Q: What does r2SCAN+rVV10 give for a shorted capacitor of polar (Pca21) Hf0.5Zr0.5O2 (001) between Ti-ended TiN(111) electrodes (8 cation planes thick, ordered alloy, rock-salt TiN strained to fit the film, abrupt single-domain model, polarization counted from cubic fluorite, with Nb in place of the metal of the electrode's first plane at its top interface, polarized away from the top interface, at the interface that the polarization points away from) (remark: not checked against measurements; the film became distorted at an interface)?
A: The distance between the film's outermost cation plane and the first electrode plane is 2.83 Å, the rumpling of the electrode's first atomic plane is 0.17 Å, the net Bader charge on the half of the electrode adjacent to the interface is 5.25 e/nm², the average net charge on the film's outermost oxygen atoms from Bader analysis is -1.33 e and the maximum vertical offset Δz of the film's O from its outermost cations (positive toward the electrode) is 1.60 Å.

Task: estimate the r2SCAN+rVV10 result for a shorted capacitor of polar (Pca21) ZrO2 (001) between C-ended TiC(111) electrodes (8 cation planes thick, rock-salt TiC strained to fit the film, single domain, polarization counted from cubic fluorite, polarity named as it started, at the interface that the polarization points toward) (remark: not checked against measurements; the film didn't stay uniform, so its phase and any polarization are only the starting ones; an electrode reconstructed; an interface reacted; the film reconstructed here).
Answer: distance between the film's outermost cation plane and the first electrode plane 1.43 Å, rumpling of the electrode's first atomic plane 1.10 Å, net Bader charge on the half of the electrode adjacent to the interface -2.53 e/nm², average net charge on the film's outermost oxygen atoms from Bader analysis -1.30 e and maximum vertical offset Δz of the film's O from its outermost cations (positive toward the electrode) 1.84 Å